Calculated properties

- conversion of adsorbed dicarbonyl(cyclopentadienyl)ethylruthenium to Ru(CH3CH)Cp(CO)2* + H* on Ru(101̄5) precovered by 8.9 CO per nm², 1.69 nm² cell: RPBE//rev-vdW-DF2 (remark: it binds differently on the clean surface; the top lies below the separated reactants or products) transition-state energy relative to that on the clean surface, both referenced to the gas phase 2.22 eV
- surface step HCOOH* + Br* → HCOO* + HBr* on an Mo(321) slab carrying 6.3 preadsorbed Br atoms per nm², 1.11 nm² cell: RPBE//rev-vdW-DF2 (remark: the layer rearranges into a higher form than its reference, and a lower one may exist; it binds differently on the clean surface) transition-state energy relative to that on the clean surface, both referenced to the gas phase 2.73 eV